Computed values

Within DFT-HSE06, a neutral Mg vacancy in AgPdZrMg (space group F4̄3m) (supercell size: 32 atoms, reference: pure elements) (remark: doubtful: it includes the strain energy of another functional's geometry) is found to have a formation energy of 2.45 eV.